Calculated properties

1. B3-type ZnO:Ga with cation-site occupancies of 4.17% Ga and 2.08% compensating vacancies, zero stress, one Zn45Ga2O48 special quasirandom structure (SQS): LDA (remark: the same calculation in HSE06 missed its lab check) computed band gap (counting any defect levels) 0.59 eV
2. aqueous Zr–N bond cleavage by H2O in Zr(OH)3-NHZr(OH)3 (oxidized Zr nitride surface cluster), hydrolytic cleavage in neat water with 3 additional explicit waters: ωB97M-V/C-PCM//B3LYP-D4 (remark: this method missed its lab check; the change with temperature is unreliable; rough, as its top isn't a saddle; the metal has fewer neighbors than in many solids, so may react far more easily than its film; the metal may hold too few waters; ωB97M-V's barriers on metals are below measured ones; forms with a further bridge, which can be much lower, were left out) log10 of the Eyring rate per bond in s⁻¹ (80 °C, in pure water) 2.7, log10 of the Eyring rate per bond in s⁻¹ (160 °C, in pure water) 4.4
3. aqueous oxidation of a corner Si(OH)-Si linkage in an H-terminated 10-atom Si cluster that represents the (111) surface, by H2O2 in the presence of HF, 3 additional explicit water molecules, 1 M preassociated etchant, stepwise oxidation: PBE0-D3(BJ)/SMD//B3LYP-D4 (remark: this method missed its lab check; the change with temperature is unreliable) log10 of the Eyring rate per bond in s⁻¹ (80 °C, 1 mol/L of preassociated etchant) -2.9
4. Si–Si bond scission by aqueous OH⁻ in Si(OH)3-Si(GeH3)3 (SiGe cluster model), 3 additional explicit water molecules, 1 M etchant, associative mechanism: LC-ωPBE-D3(BJ)/SMD//B3LYP-D4 (remark: this method missed its lab check; the change with temperature is unreliable) log10 of the Eyring rate per bond in s⁻¹ (80 °C, 1 mol/L of etchant) 4.5
5. reactant complex of the gas-phase abstraction Rh(MeCp)(chd) + H → Rh(cyclo[CH2CHCHCHCHCH])(MeCp) + H2, doublet; chd: 1,3-cyclohexadiene: r2SCAN-D4//ωB97X-D3(BJ) (remark: not checked against measurements) enthalpy at 298 K relative to the separated reactants -119.0 kJ/mol
6. wurtzite GaN [P63mc], Be on Ga's site next to Mn on Ga's site, charge -1, spin 2, about Cs symmetry, nucleus: Ga with 4 N at 1.93 to 1.97 Å, 3.13 Å from the atom with the most spin, mean of 2 alike: HSE06 quadrupole coupling eQVzz/h of ⁶⁹Ga -9.76 MHz, field-gradient asymmetry η 0.80, net spin on the atom (in its Voronoi cell) 0.012 electrons, net s spin on the atom (in its PAW sphere) 0.003 electrons, net p spin on the atom (in its PAW sphere) 0.006 electrons, net d spin on the atom (in its PAW sphere) 0.002 electrons
7. (0001)-oriented α-Al2O3 with a hydroxylated surface, 15.3 bridge-bonded OH per nm², reaction O-H* + O-TaCl4* → (O)2TaCl3* + HCl (later ligand exchange; following O-H* + TaCl5 → O-TaCl4* + HCl; the grafted Ta is bonded to one O and two OH of the surface), periodic surface cell, 1.37 nm²: rev-vdW-DF2//r2SCAN+rVV10 (remark: r2SCAN+rVV10 missed its lab check on barriers; a higher saddle may lie on the way) activation barrier 0.58 eV, reverse barrier (from the adsorbed products) 0.29 eV, overall barrier (largest rise from any state to a later one, desorption included) 0.69 eV
8. NbOI2-type monolayer TaOClBr oriented with Cl above and Br below, zero polar displacement, clamped to the polar-phase cell: r2SCAN (remark: not checked against measurements; it has no polar well) energy relative to the polar form 0.02 meV per 8-atom cell
9. H-decorated V_O near the interface between Al2O3 and GaN(0001), interface 1 between GaN (Ga face, (0001)) and amorphous Al2O3, 4.8 Å into the Al2O3: HISS (remark: one site in one model; includes a wider rearrangement of the stack; the same calculation in HSE06 missed its lab check) transition level above valence band of GaN (+1/-1) 3.91 eV
10. gallium zinc oxide (amorphous, 1 Ga per 5 Zn), O atom (bonded to 3 Zn at 1.85 to 1.88 Å), no defects, quench #3: r2SCAN with semicore states (remark: such values missed their lab check; a learned potential made the glass) quadrupole coupling C_Q of ¹⁷O 4.82 MHz
11. Sn segregated to the Σ3 (112)[1-10] coherent twin STGB in body-centred cubic W, substitutional solute on the W site, 1.36 atoms nm⁻²: PBEsol + Landauer transport (remark: the same calculation in r2SCAN missed its lab check on pure metals' clean boundaries; the functionals differ widely on the added resistance; may not be converged) specific resistance added to the clean boundary's 0.204 fΩ m², specific resistance 1.17 fΩ m², mean electron reflection probability 51.8 %, Landauer conductance per area 0.4440 ×10¹⁵ S/m²
12. amorphous In-Ga-Zn oxide (In:Ga:Zn = 10:1:1), O atom (neighbours In at 2.14 Å (which has 5 O), In at 2.15 Å (5 O), In at 2.17 Å (7 O), In at 2.18 Å (6 O)), defect-free, quenched sample 6, rearranged to a lower form, 1 eV broadening, energy scale calibrated to ZnO's measured peak: r2SCAN with half a core hole (remark: such values missed their lab check; a learned potential made the glass) onset of the O K-edge absorption (where the cross-section reaches 0.25 Mb) 531.80 eV, centroid of the O K-edge absorption (over 528 to 548 eV) 538.49 eV, peak energy of the O K-edge absorption (1st of 2 peaks) 533.7 eV, peak energy of the O K-edge absorption (2nd of 2 peaks) 537.2 eV
13. LaAlO3 with an amorphous structure, reaction La-O + H2 → La-H + H-O of one molecule with one La-O bond, site: one bond selected for low TS energy, length: 2.4 Å, attacked La neighbours: 7 O, leaving O neighbours: 1 Al + 2 La, angles to the bond at O: 102°, 125°: rev-vdW-DF2 on r2SCAN+rVV10 geometries (remark: barely checked against measurements; a learned potential made the glass; probably about 0.2 eV too low, to judge by coupled cluster on molecules; the search is unsure in glasses with a metal) transition-state energy (relative to the free gas and the empty glass) 0.47 eV, activation barrier (from the molecule's lowest state beside the bond) 0.10 eV
14. SiO2/Si3N4 stack, N atom (bonded to 3 Si at 1.70 to 1.92 Å; 2.7 Å from the defect's centre; 1.0 Å into the amorphous Si3N4 from the interface) at an O vacancy (charge -1; spin moment 1 μB; 0.4 Å into the amorphous SiO2 from the interface) in a stack: HSE06 ΔSCF (remark: atoms' shifts narrowly missed their lab check; one small model of the interface; the mean of any spin-split line; the carrier is trapped on other atoms nearby) core-level N 1s binding-energy shift (relative to the same atom without the defect) -1.55 eV
15. gaseous W(CO)5(NMe3), name: pentacarbonyl(trimethylamine)tungsten: binary-encounter-Bethe (BEB) theory on G0W0 levels//ωB97X-D3(BJ) (remark: not checked against measurements) total electron-impact ionization cross section at 50 eV 30.5 Å², total electron-impact ionization cross section at 70 eV 33.0 Å², total electron-impact ionization cross section at 100 eV 32.7 Å², total electron-impact ionization cross section at 200 eV 26.8 Å², total electron-impact ionization cross section at 500 eV 16.2 Å², total electron-impact ionization cross section at 1000 eV 9.94 Å²
16. gallium zinc oxide (amorphous, 1 Ga per 2 Zn), O atom (bonded to 1 Ga and 3 Zn; 3.51 Å from the defect) at an O vacancy (charge 0; the missing O was bonded to 1 Ga and 2 Zn; nearest metals Ga at 1.5 Å, Zn at 1.5 Å, Zn at 2.1 Å, Ga at 3.2 Å and Zn at 3.4 Å): HSE06 on r2SCAN geometries (remark: such values missed their lab check; a learned potential made the glass) quadrupole coupling C_Q of ¹⁷O -2.60 MHz